Formula	Space group	Case	Theory	Remark	Result
Ge$_{5}$Si$_{7}$	P3m1	P on the Si site (PSi) (site 4 of 7), 1 in 21	DFT (r2SCAN)	doubtful	net spin moment of the cell 0.316 μB; largest spin moment on one atom 0.020 μB
titanium tin sulfide (TiSnS$_{4}$)	P-3m1	neutral S vacancy defect (VS) (next to 3 Ti), 24-atom cell	DFT (LDA)	doubtful: the moment doesn't fit the electron count, so bands are partly filled on this k-mesh	net spin moment of the cell 1.153 μB; largest spin moment on one atom 0.332 μB
Ca$_{8}$SCl$_{15}$	Cm	far pair	DFT (LDA)	-	net spin moment of the cell 2 μB; largest spin moment on one atom 0.839 μB
monoclinic yttria	C2/m	neutral Y vacancy defect (VY) (site 2 of 3), 30-atom cell	DFT (r2SCAN)	-	net spin moment of the cell 3 μB; largest spin moment on one atom 0.732 μB
manganese zinc sulfide (MnZnS$_{2}$)	P3m1	Sn on the Mn site (SnMn), 1 in 9	DFT (LDA)	not the ground state	net spin moment of the cell 40 μB; largest spin moment on one atom 4.447 μB
cadmium zinc oxide (CdZn$_{5}$O$_{6}$)	P3m1	P on the O site (PO) (site 4 of 6), 16.7% P	DFT (LDA)	doubtful	net spin moment of the cell 0.133 μB; largest spin moment on one atom 0.046 μB
defect chalcopyrite CdGa2S4	I-4	neutral Ga vacancy (site 2 of 2), 35-atom cell	DFT-PBE	-	net spin moment of the cell 3 μB; largest spin moment on one atom 0.320 μB
beta-titanium trichloride	P6$_{3}$/mcm	neutral Ti vacancy defect (VTi), 24-atom cell	PBE+D3(BJ)	doubtful	net spin moment of the cell 0.000 μB
GaAl2N3	P3m1	S substituting for N (site 5 of 6), 1 in 24	TASK	-	net spin moment of the cell 1 μB; largest spin moment on one atom 0.068 μB
ordered Ge$_{0.5}$Si$_{0.5}$O$_{2}$	C222$_{1}$	neutral interstitial F (F$_{\mathrm{i}}$), 24-atom cell	PBE+D3(BJ)	-	net spin moment of the cell 1 μB; largest spin moment on one atom 0.592 μB
strontium gallium tantalate	I4/m	N on the O site (NO) (4-fold site), 1 in 18	DFT (r2SCAN)	-	net spin moment of the cell 1 μB; largest spin moment on one atom 0.623 μB
SiGe	P3m1	P substituting for Ge, 1 in 18	DFT (r2SCAN)	doubtful	net spin moment of the cell 0.000 μB; largest spin moment on one atom 0.000 μB
GaAl$_{2}$P$_{2}$As	P3m1	Hg on the Al site (HgAl) (next to 3 As and 1 P), 1 in 8	DFT-PBEsol	doubtful: the moment doesn't fit the electron count, so bands are partly filled on this k-mesh	net spin moment of the cell 0.549 μB; largest spin moment on one atom 0.074 μB
lanthanum gallate	Imma	Ti on the La site (TiLa), 1 in 6	r2SCAN+D3(BJ)	-	net spin moment of the cell 1 μB; largest spin moment on one atom 0.709 μB
ordered In$_{0.375}$Ga$_{0.5}$Al$_{0.125}$Se	P3m1	Hg on the Ga site (HgGa) (site 1 of 4), 25% Hg	r2SCANh	doubtful	net spin moment of the cell 0.200 μB; largest spin moment on one atom 0.139 μB
Li$_{2}$PNO$_{6}$	R32	Pt on the Li site (PtLi), 7.14% Pt	DFT (r2SCAN)	-	net spin moment of the cell 1 μB; largest spin moment on one atom 0.808 μB
potassium lithium silver iodide (KLiAgI$_{3}$)	Pmm2	neutral Li vacancy defect (VLi), 24-atom cell	DFT-PBEsol	doubtful: the moment doesn't fit the electron count, so bands are partly filled on this k-mesh	net spin moment of the cell 0.762 μB; largest spin moment on one atom 0.066 μB
cadmium titanium tin oxide (Cd$_{2}$TiSnO$_{6}$)	R3	neutral Ti vacancy defect (VTi), 40-atom cell	DFT (r2SCAN)	-	net spin moment of the cell 4 μB; largest spin moment on one atom 0.605 μB
Cd2SbPS6	-	neutral Sb-on-Cd antisite in a sheet, 30-atom cell	r2SCAN+D3(BJ)	doubtful	net spin moment of the cell 0.500 μB; largest spin moment on one atom 0.031 μB
GeAsSe	-	Al on the Ge site (AlGe) (site 2 of 2) in a sheet, 1 in 8	DFT (LDA)	doubtful	net spin moment of the cell 0.489 μB; largest spin moment on one atom 0.025 μB
ordered Sn$_{0.5}$Ge$_{1.5}$SiN$_{4}$	Pm	neutral N vacancy defect (VN) (site 2 of 8), 28-atom cell	PBE+D3(BJ)	doubtful	net spin moment of the cell 0.097 μB; largest spin moment on one atom 0.046 μB
ordered In$_{0.5}$Ga$_{1.5}$O$_{3}$	Cm	N on the O site (NO) (site 6 of 6), 1 in 18	DFT-PBE	-	net spin moment of the cell 1 μB; largest spin moment on one atom 0.625 μB
Ge3Si3N8	R3	neutral Si vacancy, 28-atom cell	SCAN	-	net spin moment of the cell 4 μB; largest spin moment on one atom 0.565 μB
thallium metavanadate	Pbcm	N on the O site (N$_{\mathrm{O}}$) (site 3 of 3), 1 in 24	DFT (LDA)	-	net spin moment of the cell 1 μB; largest spin moment on one atom 0.491 μB
potassium tetrachloroaurate(III)	P2$_{1}$/c	Pt on the Au site (PtAu) (site 2 of 2), 1 in 4	DFT-PBEsol	-	net spin moment of the cell 1 μB; largest spin moment on one atom 0.466 μB
HfSiC$_{2}$	P3m1	Ga on the Si site (GaSi) (site 3 of 3), 1 in 9	MS2	doubtful: the moment doesn't fit the electron count, so bands are partly filled on this k-mesh	net spin moment of the cell 0.724 μB; largest spin moment on one atom 0.061 μB
hexagonal zinc selenide	-	Sb on the Se site (SbSe), under +2% of biaxial strain in the (0001) plane, 1 in 18	DFT-PBE	doubtful	net spin moment of the cell 0.252 μB; largest spin moment on one atom 0.046 μB
Ga$_{2}$AlN$_{2}$P	Cm	Zn on the Al site (ZnAl) (site 2 of 2), 16.7% Zn	DFT-PBE	doubtful	net spin moment of the cell 0.241 μB; largest spin moment on one atom 0.017 μB
barium phosphide (Ba$_{3}$P$_{4}$)	Cc	neutral Ba vacancy defect (VBa) (site 2 of 2), 28-atom cell	DFT-PBEsol	doubtful: the moment doesn't fit the electron count, so bands are partly filled on this k-mesh	net spin moment of the cell 0.546 μB; largest spin moment on one atom 0.049 μB
AlH3	Pnnm	neutral Al vacancy (site 1 of 2), 48-atom cell	DFT-PBEsol	-	net spin moment of the cell 0.999 μB; largest spin moment on one atom 0.157 μB
potassium tetrachloroplatinate(II)	P4/mmm	neutral Cl vacancy defect (VCl), 28-atom cell	DFT (LDA)	-	net spin moment of the cell 0.998 μB; largest spin moment on one atom 0.543 μB
Cd$_{6}$TeS$_{3}$Se$_{2}$	Cm	neutral Cd vacancy defect (VCd) (site 6 of 6), 36-atom cell	r2SCAN+D3(BJ)-ATM	doubtful	net spin moment of the cell 0.468 μB; largest spin moment on one atom 0.102 μB